Computed values

| crystal | system | method | remark | result |
|---|---|---|---|---|
| α-cristobalite SiO$_2$(101) surface with 4.9 single silanol groups per nm² | C atom (in C4H13N2OZr; bonded to 3 H and N; C-N 1.47 Å; one of 3 alike) of the adsorbed product of the step O-Zr(NMe2)3* + H2O → O-Zr(NMe2)2(OH)* + HNMe2 (earlier: Zr(NMe2)4 binds at O-H and loses NMe2 as HNMe2), adsorbate coverage of 0.61 per nm² | r2SCAN+rVV10 | the product may have lower forms | shortest bond length C-H 1.09 Å; longest bond length C-H 1.10 Å; height above the adsorbate-free surface's top heavy atom 2.9 Å |
| 0.25 ML O(hcp)/Ru(0001)-(2×2) | C atom (bonded to 3 H and Al; one of 2 alike) of intact adsorbed AlMe2Cl, adsorbate coverage of 0.99 per nm² | r2SCAN+rVV10 | - | shortest bond length C-H 1.09 Å; longest bond length C-H 1.10 Å; bond length C-Al 1.95 Å; height above the adsorbate-free surface's top heavy atom 2.6 Å |
| bare (110)-oriented molybdenum surface | C atom (in C6H18N3Ti; bonded to 3 H and N; C-N 1.44 Å) of the adsorbed product of the step Ti(NMe2)4 → Ti(NMe2)3* + NMe2*, adsorbate coverage of 0.89 per nm² | r2SCAN+rVV10 | the product may have lower forms | shortest bond length C-H 1.09 Å; longest bond length C-H 1.10 Å; height above the adsorbate-free surface's top heavy atom 3.9 Å |
| hydroxylated m-HfO$_2$(-111) slab with 2.3 singly coordinated and 2.3 bridge-bonded OH groups per nm² of surface | C atom (in C6H18N3Zr; bonded to 3 H and N; one of 6 alike) of reacted Zr(NMe2)4 (split into C6H18N3Zr (on Hf and O) and C2H7N (with H from the slab, with no bond to the surface)), adsorbate coverage of 0.76 per nm² | r2SCAN+rVV10 | other products may be lower | shortest bond length C-H 1.09 Å; longest bond length C-H 1.10 Å; bond length C-N 1.44 Å; height above the adsorbate-free surface's top heavy atom 4.1 Å |